formula, space group, case, method, remark, result
wurtzite GaN, P63mc, "F on N's site next to Fe on Ga's site, charge +1, spin 2, about Cs symmetry", hybrid DFT (HSE06), -, total fluorine spin population 0.00 electrons; total iron spin population 3.64 electrons; total gallium spin population 0.06 electrons; total nitrogen spin population 0.30 electrons
MgO, -, "substitutional N impurity at the O site complexed with a substitutional F impurity at the O site, spin-1/2 center with charge +1 and roughly C2 symmetry", hybrid DFT (HSE06), -, total fluorine spin population 0.00 electrons; total magnesium spin population 0.07 electrons; total nitrogen spin population 0.79 electrons; total oxygen spin population 0.15 electrons
hafnon (HfSiO4), -, "substitutional N impurity at the O site complexed with a substitutional F impurity at the O site, -1 charge state, S = 1/2, symmetry close to Cs", hybrid DFT (HSE06), this charge is never the stable one, total fluorine spin population 0.00 electrons; total hafnium spin population 0.06 electrons; total nitrogen spin population 0.07 electrons; total oxygen spin population 0.34 electrons; total silicon spin population 0.54 electrons
monoclinic HfO2, P21/c, "substitutional Y impurity at the Hf site complexed with a substitutional F impurity at the O site, q = -1, S = 1/2, 3-fold coordinated O site with a mean Hf–O distance of 2.08 Å, approximate C1 symmetry", DD-PBE0 on HSE06 geometries, -, total fluorine spin population 0.01 electrons; total hafnium spin population 0.63 electrons; total oxygen spin population 0.36 electrons; total yttrium spin population 0.00 electrons
ZrSiO4, I41/amd, "F on O's site next to La on Zr's site, charge +1, spin 1/2, about C1 symmetry", hybrid DFT (HSE06), the defect's images may have set the spin's place, total fluorine spin population 0.00 electrons; total lanthanum spin population 0.00 electrons; total oxygen spin population 1.03 electrons; total silicon spin population -0.01 electrons; total zirconium spin population -0.02 electrons
monoclinic ZrO2, -, "substitutional Y impurity at the Zr site complexed with a substitutional F impurity at the O site, q = -1, S = 1/2, 3-fold coordinated O site with a mean Zr–O distance of 2.09 Å, approximate C1 symmetry", r2SCAN on HSE06 geometries, -, total fluorine spin population 0.01 electrons; total oxygen spin population 0.30 electrons; total yttrium spin population 0.00 electrons; total zirconium spin population 0.69 electrons
hexagonal La2O3, P-3m1, "F on O's site next to Ge on La's site, charge -1, spin 1/2, on the O site with 4 La at a mean 2.39 Å, about C1 symmetry", PBEsol on HSE06 geometries, this charge is never the stable one, total fluorine spin population 0.01 electrons; total germanium spin population 0.43 electrons; total lanthanum spin population 0.21 electrons; total oxygen spin population 0.35 electrons
HfZrO4, Pc, "substitutional Sc impurity at the Hf site complexed with a substitutional F impurity at the O site, polar orthorhombic phase, alternating Hf/Zr (001) layers, charge state +1, S = 1/2, O site coordinated by 2 Hf and 1 Zr (average distance 2.11 Å), approximately C1 symmetry", PBEsol on HSE06 geometries, "a lower, rearranged state exists", total fluorine spin population 0.00 electrons; total hafnium spin population -0.01 electrons; total oxygen spin population 1.04 electrons; total scandium spin population -0.01 electrons; total zirconium spin population -0.03 electrons